Simulation summary

| crystal | symmetry | functional | remark | formation energy [eV per atom] |
|---|---|---|---|---|
| CaCdSe2 | R-3m | LDA | doubtful: it includes the strain energy of another functional's geometry | -1.22 |
| LiZnSbO4 | I-4 | WC | doubtful: it includes the strain energy of another functional's geometry | -1.43 |
| TiNbN2 | I41/amd | LDA | doubtful: it includes the strain energy of another functional's geometry | -1.80 |
| Mn2CoIn | F-43m | optB88-vdW | not the ground state | 0.27 |
| Hf3MoW2N6 | R32 | HSE06 | - | -0.77 |
| Y3Ru2Au | P4/mmm | LDA | doubtful: it includes the strain energy of another functional's geometry | -0.49 |
| Y3LuZn2In2 | I4mm | SevenNet-l3i5 (machine-learned potential) | doubtful: it relaxed to a cell whose proportions differ from the given one's by over 8% | -0.43 |
| MoCuNi2 | I-4m2 | BEEF-vdW | - | 0.14 |
| Sc3AlO | Pmmm | HSE06 | doubtful: it includes the strain energy of another functional's geometry | -1.43 |
| PNS | I212121 | RPA@r²SCAN | - | -0.13 |
| Hg5MgS4Te2 | P3m1 | HSE06 | - | -0.43 |
| Na3As-type lithium phosphide | - | HSE06 | - | -0.78 |
| GaAl2B2As5 | R3m | LDA | - | -0.06 |
| NbAg3 | P4/nmm | PET-OMat-S (machine-learned potential) | - | 0.13 |
| L11 PdAg | R-3m | RPA@r²SCAN | - | -0.10 |
| BaSrTaNbO7 | P1 | LDA | doubtful: it includes the strain energy of another functional's geometry | -3.21 |
| Pb3Sn2Se4Te | R3m | r²SCAN+rVV10 | - | -0.53 |
| CaPbCdO2I2 | Cm | HSE06 | doubtful: it includes the strain energy of another functional's geometry | -1.49 |
| LaCo2Al | R-3m | PET-OMat-S (machine-learned potential) | - | -0.30 |
| OsPt5 | Cmmm | r2SCAN | - | 0.09 |
| Mg5S3SeTe | Imm2 | PET-MAD-S 1.6 (machine-learned potential) | - | -1.49 |
| Mn2CdHgS3Se | Pm | r2SCAN | not the ground state | -0.79 |
| ScZnAg2 | P4mm | SevenNet-0 (machine-learned potential) | - | -0.22 |
| KCaSb | P4/nmm | PBEsol | - | -0.79 |
| Y2S2Te | Immm | LAK | doubtful: it includes the strain energy of another functional's geometry | -2.15 |
| Cu2SiTeS2 | Cc | HSE06 | - | -0.37 |
| Hg7S4Te3 | R3m | LDA | doubtful: it includes the strain energy of another functional's geometry | -0.17 |
| Sn7PbO12 | P1 | PBEsol | - | -1.38 |
| LaCoAl5 | P4/mmm | HSE06 | - | -0.35 |
| Mg5S2Se2Te | R3m | TM | - | -1.22 |
| NbCu3 | P4/nmm | PBEsol | - | 0.04 |
| Pd5Pb | R32 | PBEsol | - | -0.17 |